formula  functional  remark  thermodynamic threshold (T = 0 K) [eV]
dissociative electron attachment to gas-phase SbOF₃ yielding SbF₃⁻ + O  CCSD(T)//ωB97X-D3(BJ)  not checked against measurements  1.23
dissociation of an isolated IF₇ molecule into IF₆ and F⁻ upon capture of a free electron  ωB97M-V//ωB97X-D3(BJ)  not checked against measurements; unsure, as CCSD(T) disagrees  -1.84
the gas-phase ion-pair formation e⁻ + SnH3I → SnH3⁺ + I⁻ + e⁻  CCSD(T)//ωB97X-D3(BJ)  not checked against measurements  7.40
ionizing electron–SiH₃(SH) collision producing SiH₃ + SH⁺ + 2e in the gas phase  B2GP-PLYP-D3(BJ)//ωB97X-D3(BJ)  not checked against measurements  13.95